First-principles data

Compound & Space group & Method & ΔE$_{mix}$ vs. R3m Sn$_2$Ge$_2$SeTe$_3$ and R3m Sn$_2$Pb$_2$SeTe$_3$ [meV atom⁻¹] \\
\hline
Sn$_2$PbGeSeTe$_3$ & Pm, monoclinic & DFT-PBEsol & 16.22 \\
Sn$_4$Pb$_3$GeSe$_2$Te$_6$ & Pm, monoclinic & DFT-PBEsol & 8.484 \\